formula	symmetry	case	theory	remark	surface formation energy [J/m²]
Cu2HgSnSe2S2	C2	(001) surface	r2SCAN meta-GGA	-	0.38
AuCs$_2$H$_2$	P2$_1$/m, No. 11	(21$\bar{2}$)-oriented surface	r²SCAN+rVV10	perhaps lowered by a distortion	0.22
Fe$_6$Si$_2$P	P$\bar{6}$2m, No. 189	(20$\bar{2}$1)-oriented surface	r2SCAN meta-GGA	-	1.79
PdCr2O6	P2/m	(10-1) surface	r2SCAN meta-GGA	-	1.33
MoYN$_2$	Pnma, No. 62	(104)-oriented surface	r2SCAN meta-GGA	-	1.97
AlZnSbTe	R3m, No. 160	(01$\bar{1}$5)-oriented surface	r²SCAN+rVV10	may be polar	0.79
WZr$_{15}$O$_9$N$_{16}$	R3, No. 146	(0001)-oriented surface	r2SCAN meta-GGA	may be polar	1.38
Cu$_4$NiSr	Cmmm, No. 65	(201)-oriented surface, treated as non-magnetic	r2SCAN meta-GGA	-	1.25
PdZr$_5$Ge$_2$	Cmcm, No. 63	(130)-oriented surface	r2SCAN meta-GGA	-	1.82
Hf$_2$Sc$_5$Pb$_2$N$_6$	P6$_3$/mmc, No. 194	(0001)-oriented surface	r²SCAN+rVV10	-	0.25
Ti$_2$CN	P4/nmm, No. 129	(001)-oriented surface	r2SCAN meta-GGA	-	1.24
Ir$_2$Ta$_4$N	Fd$\bar{3}$m, No. 227	(100)-oriented surface	r2SCAN meta-GGA	-	2.70
ZnWN2	P63mc	(10-13) surface	r2SCAN meta-GGA	may be polar	2.21
Sn$_3$Ni$_{20}$B$_6$	Fm$\bar{3}$m, No. 225	(100)-oriented surface, treated as non-magnetic	r2SCAN meta-GGA	-	2.17
Tl$_3$CsF$_4$	Pm, No. 6	(210)-oriented surface	r²SCAN+rVV10	-	0.24
Cd$_7$Ag$_2$S$_8$	I$\bar{4}$m2, No. 119	(112)-oriented surface	r²SCAN+rVV10	-	0.53